1T-vanadium disulfide (space group #164) / r2SCAN / visible light transmittance of a film 200 nm thick: 0.0 %
dicalcium nitride (space group #227) / r2SCAN / visible light transmittance of a film 200 nm thick: 8 %